Simulation summary

ullmannite-type PdSbTe(0 0 1) surface, 10.0 Å film by PBE → surface energy per unit area 0.37 J/m^2